Simulation summary

With LC-ωPBE-D3(BJ)/SMD//B3LYP-D4, we obtain for the H2O2 + SiH(SiH3)3 reaction yielding Si(OOH)(SiH3)3 + H2 in water (1 M undissociated species in pure water, implicit solvent only) (remark: checked against only a few measurements) a Gibbs energy of reaction at 25 °C of -13.4 kJ/mol.
With ωB97M-V/SMD//B3LYP-D4, we obtain for the second transition state in the aqueous cleavage of the Si-Br bond of Si(SiH3)3-Br (a cluster model of silicon after a halogen's etch) by water (helped by HF) (3 further explicit waters, etchant at 1 mol/L, associative path; at this point: Si-Br breaks and 2 H transfers) a Si-Br Wiberg bond order (bond to the leaving group) of 0.19, an intrinsic atomic orbital charge on the central Si of 0.37 e and an intrinsic atomic orbital charge on the leaving Br of -0.68 e.
With r²SCAN+SOC, we obtain for fluorite-type Ga2Au (remark: not checked against measurements) a ballistic conductance per area (across the (001) plane) of 0.649 ×10¹⁵ S/m², a ballistic conductance per area (across the (110) plane) of 0.661 ×10¹⁵ S/m², a ballistic conductance per area (across the (111) plane) of 0.688 ×10¹⁵ S/m² and a ballistic conductance per area (mean over all planes) of 0.666 ×10¹⁵ S/m².
Calculations on gaseous GaH(AsH3) (name: (arsine)hydridogallium) with binary-encounter-Bethe (BEB) theory on Hartree-Fock orbitals with an ωB97M-V threshold (remark: not checked against measurements) yield a total electron-impact ionization cross section at 50 eV of 9.46 Å², a total electron-impact ionization cross section at 70 eV of 9.38 Å², a total electron-impact ionization cross section at 100 eV of 8.67 Å², a total electron-impact ionization cross section at 200 eV of 6.51 Å², a total electron-impact ionization cross section at 500 eV of 3.80 Å² and a total electron-impact ionization cross section at 1000 eV of 2.34 Å².